Computed values

Crystal; Space group; Theory; Remark; Energy of mixing from SiC and SiGe in the P63mc structure [meV/atom]
CGeSi2; P3m1; r2SCAN meta-GGA; doubtful: it includes the strain energy of another functional's geometry; 511.9